Task: estimate the PBEsol result for Sc2PtN2 [I4/mmm, tetragonal].
Answer: resistivity at 300 K 10.0 μΩ cm

Task: estimate the r²SCAN result for CuBeSi [F-43m].
Answer: resistivity at 300 K 8.4 μΩ cm

Task: estimate the r²SCAN result for ScSiH [Cmcm, orthorhombic].
Answer: resistivity at 300 K 19.3 μΩ cm

Q: What does r²SCAN give for YCu3Al2 [Cmmm]?
A: The resistivity at 300 K is 11.3 μΩ cm.